Simulation summary

Crystal & System & Functional & Remark & Result \\
\hline
the aqueous cleavage of the Hf-O bond of Hf(OH)3-OZr(OH)3 (a cluster model of doped or mixed HfO2) by HF with H3O⁺ & 3 further explicit waters, etchant at 1 mol/L, its parts already together, a path on which the metal first binds the new group & ωB97M-V/C-PCM//B3LYP-D4 & this method missed its lab check; the change with temperature is unreliable; another path, with a much lower barrier, may be taken instead; the metal has fewer neighbors than in many solids, so may react far more easily than its film; the metal may hold too few waters; ωB97M-V's barriers on metals are below measured ones; forms with a further bridge, which can be much lower, were left out & log10 of the Eyring rate per bond in s⁻¹ (80 °C, 1 mol/L of preassociated etchant) -0.6 \\
aqueous-phase acidic hydrolysis of the silicon–nitrogen bond by H₃O⁺ in silicon nitride modeled as the Si(NHSiH₃)(OH)₂-NHSiH₃ cluster & microsolvated by 3 extra waters, 1 mol/L etchant, associative route & r2SCAN-D4/SMD//B3LYP-D4 & this method missed its lab check; the change with temperature is unreliable; ωB97M-V's Si-N barriers are far below those from measured etch rates & log10 of the Eyring rate per bond in s⁻¹ (80 °C, 1 mol/L of etchant) 4.9; log10 of the Eyring rate per bond in s⁻¹ (160 °C, 1 mol/L of etchant) 4.5 \\
Si–C bond-breaking reaction of Si(OH)F₂-CH₂SiH₃ (a cluster modeling SiC or SiCO) with F⁻ in water & microsolvated by 3 extra waters, 1 mol/L etchant, associative route & PBE0-D3(BJ)/SMD//B3LYP-D4 & this method missed its lab check; the change with temperature is unreliable & log10 of the Eyring rate per bond in s⁻¹ (80 °C, 1 mol/L of etchant) -9.5 \\
In–N bond cleavage in In(OH)₂(H₂O)-NHIn(OH)₂(H₂O) (a cluster model of InN) by HF together with H₃O⁺ in aqueous solution & route starting with metal binding of the new group, in 1 M pre-associated etchant with 3 extra explicit solvent waters & ωB97M-V/C-PCM//B3LYP-D4 & this method missed its lab check; the change with temperature is unreliable; the metal has fewer neighbors than in many solids, so may react far more easily than its film; the metal may hold too few waters; ωB97M-V's barriers on metals are below measured ones; forms with a further bridge, which can be much lower, were left out & log10 of the Eyring rate per bond in s⁻¹ (80 °C, 1 mol/L of preassociated etchant) 1.6 \\